Simulation summary

Compound; Symmetry; System; Theory; Remark; Result; lab value
YV2Ru3; P4/mmm; -; MACE-MPA-0 (machine-learned potential); -; ΔEf -0.27 eV/atom; -
A15 V3Co; -; -2% biaxial strain in the (110) plane; HISS; -; "density of states N(E) averaged over approximately EF ± 0.2 eV 0.267 states/eV per atom; energy relative to the unstrained structure 14.03 meV atom⁻¹; mean in-plane stress σ∥ (positive = tensile) -9.753 GPa"; -
Al2S3; No. 8; -; HSE06 hybrid DFT; -; volume 24.2 Å³ per atom; -
YPdGa; No. 189; -; DFT (PBEsol); -; volume 19.1 Å³ per atom; -
Cu2InGa4; No. 12; -1.5% biaxial strain in the (100) plane; r2SCAN meta-GGA; doubtful; energy relative to the unstrained structure 2.992 meV atom⁻¹; -
Nb3WPt8; No. 71; -; r2SCAN meta-GGA; -; "mass density 17.45 g/cm^3; mean nearest-neighbor separation 2.738 Å; cell parameter a 4.793 Å; lattice parameter b 8.370 Å; lattice parameter c 9.597 Å; average distance from the W site to its 10 nearest neighbors 2.755 Å"; -
Ta3Cr3C2N4; P3m1; -; MS-B86bl; -; "density of states N(E) averaged over approximately EF ± 0.4 eV 0.368 states/eV per atom; spin polarization near the Fermi level 24.26 %; maximum local spin moment 2.845 Bohr magnetons"; -
Ti5WFe4; P4/mmm; at 4 GPa; sX-LDA; -; density of states N(E) averaged over approximately EF ± 0.2 eV 0.364 states/eV per atom; -
Y4Ag3In; P4/mmm; -; r2SCAN meta-GGA; -; "mass density 6.716 g/cm^3; mean nearest-neighbor separation 3.156 Å; cell parameter a 3.624 Å; lattice parameter c 14.95 Å; average distance from the In site to its 8 nearest neighbors 3.262 Å"; -
TiNiZn5; No. 123; +2.4% biaxial strain in the (001) plane; SevenNet-l3i5 (machine-learned potential); -; "energy relative to the unstrained structure 3.211 meV atom⁻¹; mean in-plane stress σ∥ (positive = tensile) 1.376 GPa"; -
MgCd2Sc6Al3; No. 12; -; r2SCAN meta-GGA; -; ΔEf -0.38 eV/atom; -
Kr; No. 225; at 4 GPa; r2SCAN meta-GGA; -; "strong optical absorption onset E_onset at 10 μm⁻¹ 9.162 eV; reflectance at 589 nm 5.074 %; refractive index at 589 nm 1.581; extinction coefficient κ (λ = 589 nm) 0.000; refractive index at 193 nm 1.715; extinction coefficient κ (λ = 193 nm) 0.000"; Kr (solid, Fm-3m) at ambient pressure: refractive index 1.367 (at 589 nm, 67 K)
MgPbHg6Se8; Pm; -; r2SCAN meta-GGA; -; "mass density 7.070 g/cm^3; mean nearest-neighbor separation 2.665 Å; cell parameter a 7.220 Å; lattice parameter b 8.801 Å; lattice parameter c 7.639 Å; ∠(a, c) of the conventional cell 90.50 degrees"; -
BaMg6Cu2Au2; Amm2; -; TM; -; calculated VBM–CBM gap 0.00 eV; -
NaCl3; R-3m; +0.5% uniaxial strain along [1-100]; vdW-DF-cx; -; CBM effective mass 0.72 m_0; -
AuCuFe2O4; P-6m2; +2.4% biaxial strain in the (0001) plane; DFT (PBEsol); doubtful: it relaxed to a cell whose proportions differ from the given one's by over 8%; volume 10.6 Å³ per atom; -